DFT results

NbReS3Se, sheet by PBE => avg. NN distance rNN 2.430 Å, thickness between the outermost atoms 3.308 Å, a 3.246 Å, b lattice parameter 5.618 Å, ⟨dNN⟩ (Re site, 6-fold coordination) 2.445 Å
monoclinic Sn2WZrSe4S4 (space group C2/m, #12), +1.5% (100) biaxial strain, out-of-plane dimension fixed by r2SCAN => avg. NN distance rNN 2.543 Å, min. Zr–1NN distance 2.605 Å, longest Zr bond length in the first coordination shell 2.702 Å